First-principles data

With r2SCAN on HSE06 geometries, we obtain for a Li–Ti defect pair (Li_{Ga}–Ti_{Ga}) in beta-Ga2O3 in No. 12 (charge +2, spin 3/2, on the Ga site with 4 O at a mean 1.84 Å and the Ga site with 6 O at a mean 2.00 Å, about Cs symmetry) (remark: the ground state is unsure) a net unpaired spin on all gallium atoms combined of -0.06 electrons, a net unpaired spin on all lithium atoms combined of -0.01 electrons, a net unpaired spin on all oxygen atoms combined of 3.07 electrons and a net unpaired spin on all titanium atoms combined of 0.00 electrons.